Simulation summary

Formula & Symmetry & Case & Functional & Remark & Bond distance r_W–C (bond stretched most by the load, compressive strain 16%) [angstrom] & Bond distance r_W–C (bond stretched most by the load, compressive strain 17%) [angstrom] & Bond distance r_W–C (bond stretched most by the load, compressive strain 18%) [angstrom] \\
\hline
WC & P-6m2 & WC-type structure, in compression along [10-10], other stresses relaxed & r²SCAN & past the first instability in r2SCAN & 2.227 & 2.235 & 2.248 \\